DFT results

monoclinic HfO2, Ru_i, total spin moment of 1 μB in the -1 charge state and 0 μB in the -2 charge state by r2SCAN meta-GGA (remark: one charge is never the lowest (negative U)) => ΔQ (-1/-2) 2.66 amu^½ Å, max. atomic displacement, -1/-2 0.18 Å
4H-SiC in P63mc, vacancy of C next to a vacancy of Si, on the hexagonal site of Si and the quasi-cubic site of C, net spin 2 μB at charge 0 and 1 μB at charge -1, in a metastable form at charge -1 by DD-r2SCAN (remark: the spin is unsure) => ΔQ (0/-1) 0.88 amu^½ Å, max. atomic displacement, 0/-1 0.06 Å
β-Si3N4, Ge_N, N site with 3 Si ligands, mean bond length 1.73 Å, net spin moment 0 μB when the charge is +1 and 1 μB when it is 0 by r2SCAN meta-GGA (remark: one charge is never the lowest (negative U)) => ΔQ (+1/0) 3.69 amu^½ Å, max. atomic displacement, +1/0 0.39 Å
quartz (SiO2) in P3221, (Mg_Si–H_i) defect complex, spin-polarized, total moment 0 μB at charge state +1 and 1 μB at charge state 0, not the lowest-energy structure but a metastable one at charge state +1 by HISS (remark: it has rearranged away from the named sites) => ΔQ (+1/0) 11.36 amu^½ Å, max. atomic displacement, +1/0 1.24 Å
alpha-Al2O3 in R-3c, H_i, total spin moment of 0 μB in the +1 charge state and 1 μB in the 0 charge state by r2SCAN meta-GGA (remark: one charge is never the lowest (negative U)) => ΔQ (+1/0) 2.19 amu^½ Å, max. atomic displacement, +1/0 1.00 Å
wurtzite GaN in P63mc, Sn on Ga's site next to a vacancy of N, net spin 0 μB at charge +2 and 1 μB at charge +1 by r2SCAN meta-GGA => ΔQ (+2/+1) 2.96 amu^½ Å, max. atomic displacement, +2/+1 0.19 Å
diamond cubic Si in Fd-3m, As on Si's site next to Se on Si's site, net spin 0 μB at charge +1 and 1 μB at charge 0 by DD-r2SCAN => ΔQ (+1/0) 0.56 amu^½ Å, max. atomic displacement, +1/0 0.03 Å